DFT results

r2SCAN on HSE06 geometries predicts that Fe_Si in silicon-I (charge +1, spin 3/2, about Cs symmetry, nucleus: Si with 3 Si at 2.35 Å and 1 Fe at 2.43 Å, 2.43 Å from the atom with the most spin) (remark: not fully relaxed; another electronic state than HSE06's; may be spin-contaminated; sensitive to the k-mesh; rough, as it's sensitive to the k-mesh; the isotropic part lacks core polarization) has a ²⁹Si a_iso of 9.56 MHz and an anisotropic HF interaction constant b for ²⁹Si (defined by A∥ = a + 2b) of 1.88 MHz.